formula & symmetry & system & method & isomer shift against CaSnO3 or SnO2 (Sn) [mm/s] & quadrupole splitting (Sn) [mm/s] & field gradient Vzz (Sn) [×10²¹ V/m²] & field gradient's asymmetry (Sn) \\
\hline
hexagonal SnRhEr & P$\bar{6}$2m, #189 & Mössbauer hyperfine parameters of 119Sn & r²SCAN & 1.68 & 0.82 & -9.04 & 0.79 \\
La4SnAsSe2 & P2/m & 119Sn Mössbauer spectrum & r2SCAN+rVV10 & 2.01 & 0.08 & -0.91 & 0.76 \\
orthorhombic SnTaSb & Fddd, #70 & Mössbauer hyperfine parameters of 119Sn & r²SCAN & 2.01 & 2.04 & -24.1 & 0.38 \\
monoclinic SnCl$_{2}$·2H$_{2}$O & P2$_{1}$/c, #14 & Mössbauer hyperfine parameters of 119Sn & r2SCAN+rVV10 & 3.71 & 1.48 & -17.5 & 0.36 \\
hexagonal Sn$_{2}$Ti$_{6}$Si & P$\bar{6}$2m, #189 & Mössbauer hyperfine parameters of 119Sn & r²SCAN & 1.73 & -1.20 & 14.5 & 0.00 \\
monoclinic Bi$_{2}$SnTi$_{8}$ & C2/m, #12 & Mössbauer hyperfine parameters of 119Sn & r²SCAN & 1.50 & 0.37 & -3.93 & 0.95 \\
tetragonal SnZrRu$_{2}$ & P4/mmm, #123 & Mössbauer hyperfine parameters of 119Sn & r²SCAN & 1.20 & -0.79 & 9.54 & 0.00 \\
orthorhombic SnPd$_{2}$Mg$_{2}$ & Immm, #71 & Mössbauer hyperfine parameters of 119Sn & r²SCAN & 1.84 & -2.04 & 22.6 & 0.75 \\
PdSnSe2 & Pmn21 & 119Sn Mössbauer spectrum & r²SCAN & 2.36 & -0.62 & 7.44 & 0.18 \\
monoclinic SnHfNa$_{2}$S$_{4}$ & P2/m, #10 & Mössbauer hyperfine parameters of 119Sn & r²SCAN & 3.88 & -0.25 & 3.03 & 0.18 \\
tetragonal SnMnFe$_{2}$ & I4mm, #107 & Mössbauer hyperfine parameters of 119Sn & r²SCAN & 1.36 & -0.30 & 3.58 & 0.00 \\
tetragonal Sn$_{2}$Co$_{4}$ScGe$_{4}$ & I$\bar{4}$2m, #121 & Mössbauer hyperfine parameters of 119Sn & r²SCAN & 1.83 & -2.31 & 27.6 & 0.28 \\
monoclinic SnCsICl$_{2}$ & P2$_{1}$/m, #11 & Mössbauer hyperfine parameters of 119Sn & r2SCAN+rVV10 & 3.34 & 1.23 & -14.8 & 0.10 \\
tetragonal SnIn$_{3}$Au$_{4}$Ba$_{2}$ & P$\bar{4}$m2, #115 & Mössbauer hyperfine parameters of 119Sn & r²SCAN & 2.11 & 0.81 & -9.78 & 0.00 \\
BiGaSnO5 & C2/c & 119Sn Mössbauer spectrum & r²SCAN & 0.07 & -0.89 & 10.5 & 0.34 \\
SnTaS4 & C2/m & 119Sn Mössbauer spectrum & r2SCAN+rVV10 & 1.96 & -0.40 & 4.84 & 0.23 \\